First-principles data

Q: What does LAK on r²SCAN geometries give for a Ga atom (neighbours O at 1.83, 1.84 and 1.84 Å; H at 1.71 Å; nearest metal Ga at 3.06 Å; 1.71 Å from the defect) at an O vacancy holding two H (charge +2; as one H on metal and a hydroxyl; the missing O was bonded to 2 Ga and 1 Zn; nearest metals Ga at 1.8 Å, Ga at 1.9 Å, Zn at 2.5 Å, Zn at 3.9 Å and Ga at 3.9 Å) in amorphous InGaZnO4 (remark: such values missed their lab check; a learned potential made the glass)?
A: The nuclear quadrupole coupling constant C_Q of ⁷¹Ga is -16.9 MHz and the EFG tensor asymmetry is 0.76.

Q: What does optB88-vdW//rev-vdW-DF2 give for the reaction Ru(acac)2(CO)2* → Ru(CH3C(O)CHC(CH2)O)(acac)(CO)2* + H* on Ru(0001) precovered with 5.0 H per nm² (1.59 nm² cell, acac: acetylacetonate) (remark: the same calculation in rev-vdW-DF2 missed its lab check on clean surfaces' barriers; the search may have missed a lower arrangement of the layer)?
A: The activation barrier relative to the adsorbed reactant is 0.11 eV and the E_TS(covered) − E_TS(clean), both relative to the gas phase is 0.15 eV.

Task: estimate the PBE0-D3(BJ)//ωB97X-D3(BJ) result for the gas-phase ion-pair formation e⁻ + WF5(OiPr) → WF4(OiPr)⁺ + F⁻ + e⁻ (remark: not checked against measurements).
Answer: thermodynamic threshold (T = 0 K) 9.20 eV

Task: estimate the HSE result for a Si vacancy (V_Si) in 3C-SiC (3C polytype, charge +1, spin 1/2, about C2v symmetry, nucleus: C with 4 Si at 1.89 to 1.90 Å, 5.43 Å from the atom with the most spin, mean of 4 alike) (remark: a lower, rearranged state exists; the state is in doubt; may be spin-contaminated).
Answer: isotropic HFCC for ¹³C -9.06 MHz, b(¹³C) (where A∥ = a + 2b) -1.48 MHz, Voronoi spin population of the atom -0.012 electrons, l = 0 projected spin population in the atom's PAW sphere -0.001 electrons and p-orbital spin population in the atom's PAW sphere -0.006 electrons

Q: What does HSE06-D3(BJ)//r²SCAN+rVV10 give for isopropoxodimethylaluminium adsorbed on a-Si3N4 surface bearing 4.3 NH2 groups and 4.3 NH groups per nm² (1.16 nm² cell) (remark: not checked against measurements; one patch of a glass that a learned potential made; the slab has a lower form)?
A: The adsorption energy for molecular (undissociated) adsorption, negative if favourable is -2.11 eV.

Q: What does one-shot HSE06 on r²SCAN+rVV10 orbitals and geometries give for a nonpolar o-phase (Pbcn) HfO2 (100) film with 5 layers of metal ions and vacuum on both sides (indexed on a 4.9 × 5.7 × 5.2 Å cell, bare) (remark: this method missed its lab check; the k-mesh can miss a band edge)?
A: The ionization energy from the bulk VBM averaged over both surfaces is 8.88 eV.

Task: estimate the r²SCAN+rVV10 result for BuNH2 adsorbed on Co(0001), with a full layer of H in fcc hollows (coverage 1.19 per nm², intact).
Answer: net charge of the adsorbed species by Bader partitioning 0.09 e, work function change upon adsorption -1.08 eV and magnitude of the net Hirshfeld spin moment on the adsorbate 0.03 μ_B

Q: What does ωB97M-V//ωB97X-D3(BJ) give for gaseous Si(CF3)F2 (name: difluoro(trifluoromethyl)silicon)?
A: The Si 3p character of the orbital vacated on vertical ionization is 40 %, the Si 3s character of the orbital vacated on vertical ionization is 25 %, the F 2p character of the orbital vacated on vertical ionization is 20 %, the C 2p character of the orbital vacated on vertical ionization is 5 %, the fraction of the vertically ionized orbital outside the occupied free-atom shells is 7 % and the root-mean-square orbital radius r_rms of the electron removed by vertical ionization is 1.6 angstrom.

Task: estimate the rev-vdW-DF2 result for CH2CHCC on the (110) surface of molybdenum.
Answer: net charge of the adsorbed species by Bader analysis -1.65 e, adsorbate-induced work function change, one adsorbate per 1.12 nm² -0.29 eV and highest harmonic vibrational frequency of the adsorbate 3049 cm-1

Q: What does DFT-LDA give for Be-doped tetragonal (P42/nmc) HfO2 with Be on 3.12% of cation sites and compensating vacancies on 1.56% of O sites (stress-free, one quasi-random Hf31BeO63 cell) (remark: not checked against measurements; the tetragonal cell is distorted, and is tetragonal only on average)?
A: The shortest cell edge in the pseudocubic setting is 5.012 angstrom, the pseudocubic lattice parameter b_pc, with a_pc ≤ b_pc ≤ c_pc is 5.014 angstrom and the largest of the three pseudocubic cell lengths is 5.098 angstrom.

Q: What does optB88-vdW//rev-vdW-DF2 give for the decomposition of surface-bound CHOH to surface-bound COH and hydrogen adatom on Ir(211) (remark: the same calculation in rev-vdW-DF2 missed its lab check)?
A: The activation barrier relative to the adsorbed reactant is 0.44 eV.

Q: What does HSE give for F migration by the vacancy mechanism in beta-Ga2O3 [C2/m] (path: the lowest for long-range travel along one line, on O's site, paired with a vacancy of O, charge +3) (remark: the pair may not be bound; a rival form or path lies close; not checked against measurements)?
A: The activation volume for migration (positive when the barrier increases with pressure) is -2.9 Å3, the strain derivative of the migration barrier for biaxial strain in the (001) plane (tensile positive) is 88 meV/% and the strain derivative of the migration barrier for uniaxial stress along [100] (tensile strain positive) is 118 meV/%.

Q: What does r²SCAN+rVV10 give for an N atom (bonded to 2 C and Si, and to Ti of the surface) of intact adsorbed SiMe3(NMe2) on bare C54-TiSi2(001) (coverage 0.64 per nm²) (remark: the thin slab distorts; the surface is metastable, as it has a lower form; a bond of the surface opens)?
A: The d_N-C is 1.49 angstrom, the d_N-Si is 1.83 angstrom, the N–Ti bond length to the surface is 2.40 angstrom and the height above the topmost non-hydrogen atom of the adsorbate-free surface is 2.6 angstrom.

Task: estimate the r²SCAN+rVV10 result for a short-circuited NiSi2(111)/AlN(0001)/NiSi2(111) capacitor with a wurtzite film and Si-terminated electrodes (8 cation planes thick, fluorite-type NiSi2 strained to fit the film, abrupt single-domain model) (remark: not checked against measurements).
Answer: lower principal epitaxial strain of the electrode on the film (tensile positive) -5.8 % and maximum principal strain of the electrode matched to the film (tensile positive) -5.8 %

Q: What does TASK on r²SCAN geometries give for heavily silicon-doped GaN (P63mc, 6.25% of the gallium replaced, 2.7×10²¹ dopant atoms/cm³) (periodic array of neutral dopants, at the undoped r2SCAN lattice, no spin-orbit coupling) (remark: the same calculation in HSE06 missed its lab check)?
A: The computed doping-induced band gap change between the host-like band edges is -0.127 eV.

Task: estimate the DD-r²SCAN result for Ir on Si's site in α-quartz SiO2 [P3221] (in its lowest form at each charge) (remark: the supercell may bias an open shell's anisotropy; not checked against measurements).
Answer: change in formation energy per unit tensile biaxial strain in the (001) plane for charge state -1 with the Fermi level at the valence band maximum 6 meV/%, strain derivative of the defect formation energy for uniaxial stress along [100] (tensile strain positive), charge state -1, E_F at the VBM, minimum over defect orientations -47 meV/% and maximum strain derivative of the defect formation energy over orientations, uniaxial tension along [100], charge state -1, Fermi level at the VBM 30 meV/%